monoclinic ZrO2 in P21/c, Al on Zr's site next to Ga on Zr's site, charge -1, spin 1/2, about C1 symmetry, nucleus: Zr with 7 O at 2.03 to 2.29 Å, 2.23 Å from the atom with the most spin by DD-PBE0 on HSE06 geometries (remark: this charge is never the stable one; the isotropic part lacks core polarization) → anisotropic component (A∥ − A_iso)/2 of the ⁹¹Zr hyperfine tensor -0.62 MHz